## antipolar Pbca HfO2 (100) slab in vacuum (6 cation layers), indexed on a 10.0 × 5.2 × 5.0 Å cell, at -1.5% biaxial strain, bare
r2SCAN+rVV10 results
remark: not checked against measurements
E_surf (mean of both faces, relative to the equally strained crystal): 2.47 J m⁻²
ΔE vs. unstrained bulk m-phase (P21/c): 702.5 meV per cation
E_rel of the parent bulk at equal strain (ref. unstrained bulk m-phase, P21/c): 46.0 meV per cation
absolute electrostatic potential energy difference between the vacuum regions on either side of the slab: 0.35 eV

## slab model of the orthorhombic Pca21 ZrO2 (010) surface (free-standing, 12 cation layers), polar axis c, bare
one-shot HSE06 on r2SCAN+rVV10 orbitals and geometries results
remark: not checked against measurements
E_surf (mean of both faces): 1.75 J m⁻²
E − E(bulk monoclinic P21/c): 306.2 meV per cation
total energy of the corresponding bulk phase relative to the bulk m-phase (P21/c): 62.4 meV per cation

## slab model of the orthorhombic Pca21 Hf0.5Zr0.5O2 (111) surface (free-standing, 5 cation layers), polar axis c, Hf and Zr in alternate planes, with 1 × (NH2⁻ added on the positive face and H⁺ added on the negative face) per 45 Å² cell
r2SCAN on r2SCAN+rVV10 geometries results
remark: not checked against measurements
E_surf (mean of both faces, relative to the crystal and free NH3 at 0 K): 1.10 J m⁻²
formation energy relative to monoclinic P21/c bulk and gas-phase NH3 at 0 K: 365.7 meV per cation
total energy of the corresponding bulk phase relative to the bulk m-phase (P21/c): 54.6 meV per cation
E_ads per charge pair put on the faces of the bare film by taking up NH3 (negative if favourable): -1.788 eV

## a free-standing (001) film of 9 cation layers cut from rutile (P42/mnm) TiO2, bare
r2SCAN on r2SCAN+rVV10 geometries results
remark: not checked against measurements
E_surf (mean of both faces): 1.60 J m⁻²
absolute electrostatic potential energy difference between the vacuum regions on either side of the slab: 0.00 eV